Computed values

Q: What does r2SCAN+rVV10 give for a (10-11) slab of Ni3 Sn2 (R-3m) (thickness t = 13.2 Å)?
A: The work function is 4.59 eV.